r²SCAN run on TaNiPd₄Au₄ (C2/m, No. 12) finished: E_form = -0.2 eV atom⁻¹
r²SCAN run on GaAl4N5 (I-4), (120) surface finished: specific surface energy = 2.4 J/m2
r²SCAN run on NiBe₇Zn₄ (R3̄m, No. 166) finished: bulk modulus B = 129 GPa
r2SCAN+rVV10 run on Ba₂N (Fd3̄m, No. 227) finished: maximum local magnetic moment = 0.06 Bohr magnetons, saturation magnetic polarisation Js = 0.00 T, magnitude of the spin polarization at the Fermi level = 0.00 %
HSE06 run on Ba3O2(O2) (Cmcm) finished: calculated band gap Eg = 3.2 eV
r2SCAN+U+rVV10 run on CsMoTcO₇(100) slab (Pnnm, No. 58) finished: ionization potential = 7.0 eV
RPBE run on Pd3As2Se4 (Pbca), (001) surface, slab: large (remark: relaxed again to a volume 9% larger than its try's) finished: *OH adsorption energy ΔE from RPBE = 0.85 eV, *OOH adsorption energy ΔE from RPBE = 4.21 eV, DFT-RPBE adsorption energy of OH relative to that of OOH = -3.36 eV
r²SCAN run on In2Cr3O12 (P21/c), interstitial Ag finished: Eb of one added Ag atom = -0.63 eV, relaxation volume Ω_rel of an interstitial silver atom = 1.5 Å3, difference in total cell magnetic moment (with minus without one interstitial Ag atom) = 1 Bohr magnetons